Computed values

According to PET-MAD-S 1.6 (machine-learned potential), Ca3SnF2 in Cmcm has a bulk modulus of 41 GPa.

According to HSE06 hybrid DFT, Mg2Cd2S3Te in Cmmm has a bulk modulus of 71 GPa.